Calculated properties

DFT (r2SCAN) run on V5Mo2Al (space group I4/mmm) finished: reflectance (450 nm) = 56 %, reflectance (550 nm) = 54 %, reflectance (633 nm) = 57 %, reflectance (650 nm) = 58 %
DFT (r2SCAN) run on Sr3CaMg4 (space group P4/mmm) finished: field gradient Vzz (Ca) = 0.64 ×10²¹ V/m², field gradient's asymmetry (Ca) = 0.00, quadrupole coupling size (Ca) = 0.631 MHz, highest NQR line (Ca) = 0.135 MHz
DFT (r2SCAN) run on Ti3NbAl3 (space group P63/m) finished: formation energy = -0.34 eV per atom
DFT (r2SCAN) run on Na2TlYF8 (space group Pmmm) finished: electrons per atom (filled shells, Tl 6s) = 0.6, band centre from the valence band top (filled shells, Tl 6s) = -4.57 eV, electrons per atom (filled shells, Tl 6p) = 0.5, band centre from the valence band top (filled shells, Tl 6p) = -2.56 eV, electrons per atom (filled shells, Y 4d) = 0.9, band centre from the valence band top (filled shells, Y 4d) = -2.34 eV
DFT (r2SCAN) run on CoNi12Sb3 (space group P4/mmm) finished: sizes of spin moments (with spin-orbit coupling, Co) = 2.11 μB, net spin moment (with spin-orbit coupling) = 4.16 μB per formula unit
DFT (r2SCAN) run on NbFe4Co (space group F-43m) finished: formation energy = 0.06 eV per atom
DFT (r2SCAN) run on CsCoOsP2 (space group I-4m2) finished: formation energy = -0.57 eV per atom
hybrid DFT (HSE06) run on Al2Se2S (space group C2/m) finished: calculated least direct gap = 2.93 eV, calculated band gap with spin-orbit coupling = 2.82 eV
DFT (r2SCAN) run on TiNbSb (space group Pnma), 121Sb Mössbauer spectrum finished: isomer shift against InSb (Sb) = 2.29 mm/s, quadrupole coupling (Sb) = -2.54 mm/s, field gradient Vzz (Sb) = 5.79 ×10²¹ V/m², field gradient's asymmetry (Sb) = 0.88
DFT (r2SCAN) run on Rh2Ti4S9 (space group P-3c1) finished: volume = 17.3 Å³ per atom
DFT (r2SCAN) run on PrMo6Se8 (space group R-3) finished: plasma frequency = 1.18 eV, rms Fermi velocity = 1.36 ×10⁵ m/s, resistivity times mean free path = 52.5 ×10⁻¹⁶ Ω m², lowest plasma frequency = 0.86 eV, highest plasma frequency = 1.64 eV, resistivity times mean free path along best axis = 27.9 ×10⁻¹⁶ Ω m²
DFT (r2SCAN) run on TiCuAuZn (space group F-43m) finished: states at Fermi level with spin-orbit coupling = 0.49 per eV per atom